Computed values

When the platinum-sodium pair (Pt_Si–Na_i) in diamond cubic Si (total spin moment of 0 μB in the +1 charge state and 1 μB in the 0 charge state) is calculated with DD-r²SCAN (remark: the spin is unsure), the transition level above valence band (+1/0) is 0.50 eV and the transition level below conduction band (+1/0) is 0.65 eV.

When C on Si's site in beta-Si3N4 (P63/m) (in its lowest form at each charge) is calculated with HSE06 hybrid DFT (remark: not checked against measurements), the transition level above valence band (0/-2) is 4.27 eV, the pressure coefficient of the transition level's height above the valence band (0/-2) is 30 meV/GPa and the pressure coefficient of the transition level's depth below the conduction band (0/-2) is -16 meV/GPa.

We ran r²SCAN with HSE06 band edges on Re on Sc's site in ScAl7N8 (Cm) (an ordered alloy) (remark: spin-orbit coupling matters here, and is left out; less sure for a partly filled d or f shell; a charge may not be stable; the host's gap may be too narrow) and found that its transition level above valence band (0/-1) is 4.54 eV, its transition level below conduction band (0/-1) is 0.81 eV, its transition level above valence band (-1/-2) is 4.77 eV and its transition level below conduction band (-1/-2) is 0.58 eV.

We ran HSE06 hybrid DFT on lithium replacing hafnium (Li_Hf) in monoclinic HfO2 (N↑ − N↓ equivalent to 0 μB at q = -1 and 1 μB at q = -2, higher-lying local minimum at q = -2) (remark: one charge is never the lowest (negative U)) and found that its transition level above valence band (-1/-2) is 2.08 eV and its transition level below conduction band (-1/-2) is 3.64 eV.

We ran HSE06 hybrid DFT on lead replacing indium (Pb_In) in GaInO4Zn (R3m) (remark: spin-orbit coupling matters here, and is left out; the host's gap may be too narrow; this method missed its lab check) and found that its transition level above valence band (+1/-1) is 2.67 eV and its transition level below conduction band (+1/-1) is 0.36 eV.

When selenium replacing oxygen (Se_O) in m-O2Zr (4e site, 3 Zr + 1 O neighbors, mean distance 2.21 Å) is calculated with G0W0@r²SCAN + r²SCAN relaxation energies (remark: the host's gap may be too narrow; the carriers probably lie mostly on the host's atoms; not converged with the cell's size; not checked against measurements), the transition level above valence band (+2/0) is 2.33 eV.

We ran HSE06 hybrid DFT on C on S's site in 3R-MoS2 (R3m) (on the 3a site with 3 Mo neighbours at a mean 2.40 Å) and found that its transition level above valence band (0/-1) is 0.64 eV and its transition level below conduction band (0/-1) is 0.70 eV.

When an Co atom inserted into amorphous CaMgSi2O6 (energetically preferred site of each cell, arithmetic mean over cells) is calculated with PBEsol on r²SCAN geometries (remark: not checked against measurements; a learned potential made the glass), the transition level above valence band (+3/+2) is 0.51 eV and the transition level above valence band (+2/+1) is 2.36 eV.

When an interstitial titanium atom (Ti_i) in c-BN is calculated with G0W0@r²SCAN + r²SCAN relaxation energies (remark: a lower state may be missing; less sure for a partly filled d or f shell; an unsure finite-size correction; a charge may not be stable; the host's gap may be too narrow; not converged with the cell's size; not checked against measurements), the transition level above valence band (+2/+1) is 3.55 eV.

We ran r²SCAN with HSE06 band edges on silicon replacing hafnium (Si_Hf) in HfO4Zr (P-1) (ordered phase of the alloy) (remark: the host's gap may be too narrow) and found that its transition level above valence band (-1/-2) is 4.88 eV and its transition level below conduction band (-1/-2) is 0.49 eV.

We ran r²SCAN+rVV10 on Mn on W's site beside an adatom of H in free-standing monolayer 2H-WS2 (remark: such values missed their lab check) and found that its transition level above valence band (+1/0) is 0.42 eV, its transition level below conduction band (+1/0) is 1.55 eV, its transition level relative to the vacuum level (+1/0) is -5.53 eV, its transition level above valence band (0/-1) is 1.44 eV, its transition level below conduction band (0/-1) is 0.53 eV and its transition level relative to the vacuum level (0/-1) is -4.51 eV.

We ran DD-RSH-CAM on yttrium replacing silicon (Y_Si) in quartz (O2Si) (P3_221) (remark: a charge may not be stable; the host's gap may be too wide; this method missed its lab check) and found that its transition level above valence band (0/-1) is 3.94 eV and its transition level below conduction band (0/-1) is 6.98 eV.